Simulation summary

When the cesium tungsten selenide Cs2WSe4 [No. 62] is calculated with r2SCAN+rVV10 and r2SCAN, the wavenumber of the most intense infrared band is 315 1/cm, the integrated intensity of the strongest infrared absorption band is 154 km/mol, the total IR intensity is 557 km/mol and the highest infrared-active longitudinal optical mode frequency is 328 1/cm. We ran r2SCAN and HSE06 on SnGeMoO6 [P42nm] and found that its wavenumber of the most intense infrared band is 434 1/cm, its integrated intensity of the strongest infrared absorption band is 3066 km/mol, its total IR intensity is 9193 km/mol and its highest infrared-active longitudinal optical mode frequency is 775 1/cm. When the calcium bismuth oxide Ca2Bi2O5 [No. 2] is calculated with DFT-r2SCAN, the wavenumber of the most intense infrared band is 494 1/cm, the integrated intensity of the strongest infrared absorption band is 495 km/mol, the total IR intensity is 6990 km/mol and the highest infrared-active longitudinal optical mode frequency is 659 1/cm. When Zn5SeS4 [No. 119] is calculated with DFT-r2SCAN, the wavenumber of the most intense infrared band is 273 1/cm, the integrated intensity of the strongest infrared absorption band is 1401 km/mol, the total IR intensity is 2547 km/mol and the highest infrared-active longitudinal optical mode frequency is 335 1/cm. When Ba2Cu(AsO4)2 [No. 12] is calculated with r2SCAN and HSE06, the wavenumber of the most intense infrared band is 744 1/cm, the integrated intensity of the strongest infrared absorption band is 1440 km/mol, the total IR intensity is 5904 km/mol and the highest infrared-active longitudinal optical mode frequency is 910 1/cm. When the cadmium selenide CdSe [No. 186] is calculated with r2SCAN+rVV10 and r2SCAN, the wavenumber of the most intense infrared band is 168 1/cm, the integrated intensity of the strongest infrared absorption band is 205 km/mol, the total IR intensity is 312 km/mol and the highest infrared-active longitudinal optical mode frequency is 206 1/cm. In the lab, CdSe (wurtzite, P63mc) shows a zone-centre LO phonon of 209 cm⁻¹ (E1). When the silver iron fluoride AgFeF4 [No. 63] is calculated with r2SCAN+U and HSE06, the wavenumber of the most intense infrared band is 516 1/cm, the integrated intensity of the strongest infrared absorption band is 399 km/mol, the total IR intensity is 1937 km/mol and the highest infrared-active longitudinal optical mode frequency is 618 1/cm. We ran r2SCAN+rVV10 and r2SCAN on the barium arsenide Ba5As4 [No. 64] and found that its wavenumber of the most intense infrared band is 111 1/cm, its integrated intensity of the strongest infrared absorption band is 491 km/mol, its total IR intensity is 2153 km/mol and its highest infrared-active longitudinal optical mode frequency is 167 1/cm. When LiClO4·3H2O [P63mc] is calculated with r2SCAN+rVV10 and r2SCAN, the wavenumber of the most intense infrared band is 3717 1/cm, the integrated intensity of the strongest infrared absorption band is 2902 km/mol, the total IR intensity is 8927 km/mol and the highest infrared-active longitudinal optical mode frequency is 3753 1/cm. When MgMn2Si4O12 [No. 5] is calculated with r2SCAN+U and HSE06, the wavenumber of the most intense infrared band is 949 1/cm, the integrated intensity of the strongest infrared absorption band is 1811 km/mol, the total IR intensity is 17166 km/mol and the highest infrared-active longitudinal optical mode frequency is 1188 1/cm. We ran DFT-r2SCAN on YAlO3 [R-3c] and found that its wavenumber of the most intense infrared band is 463 1/cm, its integrated intensity of the strongest infrared absorption band is 1893 km/mol, its total IR intensity is 4335 km/mol and its highest infrared-active longitudinal optical mode frequency is 790 1/cm. When ZnNiSnF6 [P312] is calculated with r2SCAN+U and HSE06, the wavenumber of the most intense infrared band is 339 1/cm, the integrated intensity of the strongest infrared absorption band is 799 km/mol, the total IR intensity is 2779 km/mol and the highest infrared-active longitudinal optical mode frequency is 470 1/cm.